Simulation summary

[r2SCAN+SOC] La2PdCuGe2 in P-6m2: E_form = -0.88 eV atom⁻¹
[GGA-PBEsol] LaGaOSe2 in Pca21: E_form = -1.86 eV atom⁻¹
[r2SCAN meta-GGA] Sb2ScAlO6 in R3m: E_form = -2.39 eV atom⁻¹
[N12] Sc3SiTe2 in Immm: E_form = -0.98 eV atom⁻¹
[r2SCAN meta-GGA] Tl3NbSe4 in I-43m: E_form = -0.71 eV atom⁻¹
[vdW-DF] CuAl2-type Ta2Ni: E_form = -0.21 eV atom⁻¹
[HSE06 hybrid DFT] Sr2HfAlO6 in Fm-3m: E_form = -2.97 eV atom⁻¹
[MS2] ZrHf2S2Se4 in P3m1 (remark: doubtful: it includes the strain energy of another functional's geometry): E_form = -1.49 eV atom⁻¹
[SevenNet-l3i5 (machine-learned potential)] Fe2C in I4/mcm: E_form = 0.17 eV atom⁻¹ [lab value: Fe2C (phase not stated): formation enthalpy = 20.6 kJ/mol (298 K)]
[GGA-PBEsol] Ti2Pt2Cu2InAl in P-4m2: E_form = -0.61 eV atom⁻¹
[r2SCAN meta-GGA] ZnScAsSe in R3m: E_form = -0.96 eV atom⁻¹
[r2SCAN meta-GGA] In5Br3I2 in C2/m: E_form = -0.73 eV atom⁻¹
[HSE06 hybrid DFT] LuY4 in I4/m (remark: doubtful: it includes the strain energy of another functional's geometry): E_form = 0.07 eV atom⁻¹
[MACE-MPA-0 (machine-learned potential)] Nb2N2SO in P-1: E_form = -1.21 eV atom⁻¹
[HSE06 hybrid DFT] V3Mn in P4/mmm: E_form = 0.20 eV atom⁻¹
[r2SCAN meta-GGA] Mg3Zn3S4Te2 in P3m1: E_form = -1.02 eV atom⁻¹
[GGA-PBEsol] HfS2 in P21/c: E_form = -1.55 eV atom⁻¹
[GGA-PBEsol] NiPd3Zn4As4 in P-43m: E_form = -0.29 eV atom⁻¹
[r2SCAN+D3(BJ)] Sc2In2AlN5 in R3m: E_form = -1.12 eV atom⁻¹
[MACE-MPA-0 (machine-learned potential)] Sr3LaO4 in C2/m: E_form = -2.89 eV atom⁻¹
[BEEF-vdW] Ba2Y2O5 in C2/m: E_form = -3.19 eV atom⁻¹
[SCAN+rVV10] GaAl6P4As3 in R3m (remark: doubtful: it includes the strain energy of another functional's geometry): E_form = -0.62 eV atom⁻¹
[HSE06 hybrid DFT] YIr2Al3 in P6/mmm (remark: doubtful: it includes the strain energy of another functional's geometry): E_form = -0.97 eV atom⁻¹
[r2SCAN-L] TiAgCu4 in F-43m: E_form = -0.02 eV atom⁻¹